Calculated properties

amorphous InGaZnO4 (cooled at 3 K/ps), O atom (bonded to 1 In, 1 Ga and 1 Zn at 1.88 to 2.11 Å), defect-free, quenched sample 5; r2SCAN with semicore states (remark: such values missed their lab check; a learned potential made the glass); oxygen-17 quadrupolar coupling C_Q: 3.47 MHz